GFN1-xTB (tight binding) run on ordered Sn0.4Si0.1Ge0.5 (R3m, no. 160) finished: mean atomic volume = 27.6 Å³/atom
MACE-MPA-0 (machine-learned potential) run on Sn2AsS (R-3m) (remark: without LO-TO splitting) finished: highest phonon wavenumber at q = 0 (without LO–TO splitting) = 149 cm⁻¹